Computed values

1. NaKNb2O6 (R3): DFT (LDA) cell volume per atom 12.2 Å^3/atom
2. sodium germanate (Na₂GeO₃) (Cmc2₁), biaxially strained by -1.5% in the (001) plane: WC electron effective mass 0.43 m0
3. GaBiO₃ (P6₃/mmc): DFT-PBE cell volume per atom 14.0 Å^3/atom
4. Ge2SiC (Cm), +3% uniaxial strain along [001]: DFT-PBEsol calculated E_g 0.00 eV
5. SnPdAgAu (P3m1): SevenNet-l3i5 (machine-learned potential) ΔH_f 0.07 eV per atom
6. ordered CdS₀.₅Se₀.₅ (P4/mmm), at 6 gigapascals: DFT-PBEsol electronic density of states near the Fermi level (within about 0.2 eV) 0.116 states/eV per atom
7. antiperovskite InSc₃N (Pm3̄m): WC ΔH_f -1.24 eV per atom
8. hcp copper (P6₃/mmc): DFT-PBEsol mean magnitude of the group velocity on the Fermi surface 9.981 10⁵ m/s